Simulation summary

At the LDA (VWN) level, HfCuSi (P63/mmc) shows a near-Fermi-level density of states (DOS, window half-width ≈ 0.2 eV) of 0.380 states/eV per atom.
Experiment gives unstrained FeSn2 (tetragonal, I4/mcm) an ordered moment of 1.6 μB (for Fe, neutron diffraction). According to DFT-PBEsol, CuAl2-type FeSn2 (biaxially strained by -0.8% in the (001) plane) has a near-Fermi-level density of states (DOS, window half-width ≈ 0.2 eV) of 0.536 states/eV per atom, a spin polarization near the Fermi level of -29.85 %, a maximum spin magnetic moment on a single atom of 1.527 Bohr magnetons, a magneto-crystalline anisotropy energy per atom (positive values indicate an easy axis) of -0.249 meV atom⁻¹, a volumetric magnetocrystalline anisotropy K_mc (positive for easy axis, negative for easy plane) of -2.232 MJ/m³ and an orbital moment of the most magnetic element of 0.038 Bohr magnetons.
At the DFT-HSE06 level, ordered Cd0.75Hg0.25S0.25Se0.75 (Pm) shows a calculated smallest direct gap of 1.190 eV and a median optical transition energy of 5.746 eV.
According to DFT-r2SCAN, Fe2Ga (P-3m1) has a near-Fermi-level density of states (DOS, window half-width ≈ 0.2 eV) of 0.306 states/eV per atom, an average Fermi velocity of 6.846 10⁵ m/s, a spin polarization near the Fermi level of 17.71 %, a Voigt–Reuss–Hill shear modulus of 69.49 GPa, a Hill-averaged Young's modulus of 181.9 GPa and a c11 of 300.2 GPa.
At the DFT-r2SCAN level, Pt7Ni (Fm-3m) (antiferromagnetic order between adjacent (111) planes) (remark: doubtful: it includes the strain energy of another functional's geometry) shows an energy with respect to the ferromagnetically initialized state of -43.41 meV per Ni atom.
According to B3LYP, CuBC4N4 (P-43m) has a calculated smallest direct gap of 5.192 eV.
According to DFT-PBEsol, Ba2TiSnO6 (P4/mmm) (+0.75% uniaxial strain along [001]) has an elastic strain energy of 0.509 meV atom⁻¹ and a σ (uniaxial, tension positive) of 1.833 GPa.
According to r2SCAN+SOC, Np (P4/nmm) has a near-Fermi-level density of states (DOS, window half-width ≈ 0.2 eV) of 2.173 states/eV per atom.